Computed values

[PBEsol] ordered Ga0.5Al0.5Sb (space group Cm), (010) face, thickness t = 8.3 Å: density of states within about 0.2 eV of the Fermi level = 0.422 states/eV per atom
[SevenNet-0 (machine-learned potential)] Hf3O8 (space group Cmmm): formation energy = -2.53 eV per atom
[PBE] KNaBr2F8 (space group I422), neutral Br vacancy, 24-atom cell: net spin moment of the cell = 1.001 μB, largest spin moment on one atom = 0.399 μB
[LDA] Nb2W2Mo (space group C2/m), (100) face, thickness t = 19.4 Å: density of states within about 0.2 eV of the Fermi level = 0.586 states/eV per atom
[PBE+D3(BJ)] InGaSe2 (space group R3m): calculated smallest direct gap = 0.325 eV
[vdW-DF2] Re2RuPtSi2 (space group Pmn2_1), neutral Pt vacancy, calculated in a cell of 24 atoms: density of states within about 0.4 eV of the Fermi level = 0.614 states/eV per atom
[AM05] Zr2AlRu3 (space group P-3m1) (remark: doubtful: it includes the strain energy of another functional's geometry): formation energy = -0.66 eV per atom
[PBEsol] ordered Sn0.25Si0.75S2 (space group C2): electron effective mass = 0.56 electron masses